DFT-r2SCAN run on SiC (Amm2), (010) surface, t_film = 12.6 Å finished: surface energy = 2.51 J/m² [measured: SiC (hexagonal, P63mc): mean surface energy 3 J/m²]
DFT-HSE06 run on Y4N3 (R-3m), (11-20) surface, 5.2 Å film (remark: doubtful: it includes the strain energy of another functional's geometry) finished: surface energy = 1.86 J/m²
DFT-r2SCAN run on KPtF6 (R-3), (11-20) surface, t_film = 3.7 Å finished: surface energy = 0.15 J/m²
DFT-HSE06 run on FeCu2Al4 (I4/mmm), (101) surface, t_film = 7.6 Å (remark: doubtful: it includes the strain energy of another functional's geometry) finished: surface energy = 1.70 J/m²